Q: What does transition-state theory on ωB97M-V//r2SCAN+rVV10 give for the reaction O-H* + Mn(iPr-amd)2 → O-Mn(iPr-amd)* + HiPr-amd (Mn(iPr-amd)2 = bis(N,N'-diisopropylacetamidinato)manganese) at a full inhibitor layer of (dimethylamino)trimethylsilane (bound by SiMe3(NMe2) + H* → SiC3H9* + C2H7N; 2.8 per nm²), less one molecule per cell, on a-SiO₂ (4.1 OH/nm²) (10 Pa gas pressure, 1.45 nm² cell) (remark: not checked against measurements; crowded by its periodic images; one patch of a glass that a learned potential made; the slab has a lower form; with estimated vibrations)?
A: The log10 of the net rate per site in s⁻¹, ignoring competing reactions (150 °C) is 0.4, the log10 of the net rate per site in s⁻¹, ignoring competing reactions (250 °C) is -0.8 and the log10 of the net rate per site in s⁻¹, ignoring competing reactions (350 °C) is -1.6.

Task: estimate the r2SCAN+rVV10 result for the reaction Mo(NtBu)2(NMe2)2 → Mo(NtBu)(NMe2)2* + NtBu* (Mo(NtBu)2(NMe2)2 = bis(tert-butylimido)bis(dimethylamido)molybdenum) at a full inhibitor layer of butanethiol (bound by BuSH → C4H9S* + ½ H2; 6.1 per nm²) on bare W(110) (1.48 nm² cell) (remark: not checked against measurements; a surface atom is drawn up, over an unknown barrier; the top may be a constrained point on the way into the layer).
Answer: transition-state energy (relative to the separated reactants) 9.34 eV and shift of the transition-state energy by the inhibitor (inhibited less uninhibited surface, each at its best site) 14.52 eV

Task: estimate the optB88-vdW//r2SCAN+rVV10 result for the reaction MoCl5 → MoCl5* (between the inhibitors) at a full inhibitor layer of butanethiol (bound by BuSH → C4H9S* + ½ H2; 5.9 per nm²), less one molecule per cell, on clean (100) surface of copper (1.01 nm² of surface per supercell) (remark: not checked against measurements; the inhibitors move aside, over an unknown barrier; the reference layer relaxed to a lower form).
Answer: reaction energy (from the separated reactants to the adsorbed products) -1.99 eV

Task: estimate the HSE06-D3(BJ)//r2SCAN+rVV10 result for the reaction N-H* + HfCp(NMe2)3 → N-Hf(NMe2)3* + CpH (HfCp(NMe2)3 = (cyclopentadienyl)tris(dimethylamido)hafnium) on Si(100)-(2×1):NH₂,H (one pair per dimer, NH₂ confined to one side of the dimer row) (1.18 nm² of surface per supercell) (remark: not checked against measurements).
Answer: reaction energy (from the separated reactants to the adsorbed products) -0.38 eV, reaction energy (from the separated reactants to the separated products) 0.10 eV, reaction energy (from the separated reactants to the separated products, with the surface annealed) -0.02 eV and desorption energy of the gaseous product 0.48 eV

Q: What does transition-state theory on rev-vdW-DF2//r2SCAN+rVV10 give for the reaction O-[C3H9Si]* + HfI4 → O-HfI3* + [C3H9Si]I at a full inhibitor layer of (dimethylamino)trimethylsilane (bound by SiMe3(NMe2) + H* → SiC3H9* + C2H7N; 2.5 per nm²) on a-HfO₂ (6.7 OH/nm²) (10 Pa gas pressure, 1.19 nm² cell) (remark: not checked against measurements; one patch of a glass that a learned potential made; with estimated vibrations)?
A: The log10 of the net rate per site in s⁻¹, ignoring competing reactions (150 °C) is -17.2, the log10 of the net rate per site in s⁻¹, ignoring competing reactions (250 °C) is -14.3 and the log10 of the net rate per site in s⁻¹, ignoring competing reactions (350 °C) is -12.2.

Task: estimate the transition-state theory on optB88-vdW//r2SCAN+rVV10 result for the reaction Ru(dmbd)(CO)3 → Ru(dmbd)(CO)2* + CO (Ru(dmbd)(CO)3 = tricarbonyl(2,3-dimethylbutadiene)ruthenium) on bare a-Al₂O₃ (10 Pa gas pressure, 1.11 nm² cell) (remark: r2SCAN+rVV10 missed its lab check on sticking probabilities; one patch of a glass that a learned potential made).
Answer: Arrhenius activation energy of the reaction from the adsorbed state (250 °C) 1.11 eV, log10 of the rate constant of the reaction from the adsorbed state in s⁻¹ (250 °C) 2.9, log10 of the reverse rate constant in s⁻¹ (250 °C) 10.8 and log10 of the reaction probability per collision (250 °C) -4.8

Q: What does transition-state theory on HSE06-D3(BJ)//r2SCAN+rVV10 give for the reaction Si-H* + Hf(NEtMe)4 → Si-NEtMe* + HfH(NEtMe)3 (Hf(NEtMe)4 = tetrakis(ethylmethylamido)hafnium) on Si₀.₅Ge₀.₅(100)-2×1 surface with one hydrogen atom bonded to each end of every dimer (10 Pa gas pressure, 1.22 nm² cell) (remark: r2SCAN+rVV10 missed its lab check on sticking probabilities; a lower path may exist; crowded by its periodic images; one random arrangement of the alloy; with estimated vibrations)?
A: The log10 of the rate constant of the reaction from the adsorbed state in s⁻¹ (250 °C) is 3.6.

Q: What does transition-state theory on optB88-vdW//r2SCAN+rVV10 give for the reaction [C8H17O3P]H* + HfCl4 → [C8H17O3P]HfCl3* + HCl at a full inhibitor layer of octylphosphonic acid (bound by OctPO3H2 + NH2* → PC8H18O3* + NH3; 4.3 per nm²) on amorphous Si3N4 with 4.3 NH2 and 4.3 NH per nm² (1.16 nm² cell, gas at 10 Pa) (remark: not checked against measurements; a chelated product may be lower; from a constrained structure, not a true saddle; its edge-sharing tetrahedra may be unusually reactive; one patch of a glass that a learned potential made; the slab has a lower form; the top may be a constrained point on the way into the layer; with estimated vibrations)?
A: The log10 of the net rate per site in s⁻¹, ignoring competing reactions (150 °C) is -15.8, the log10 of the net rate per site in s⁻¹, ignoring competing reactions (250 °C) is -13.1 and the log10 of the net rate per site in s⁻¹, ignoring competing reactions (350 °C) is -11.2.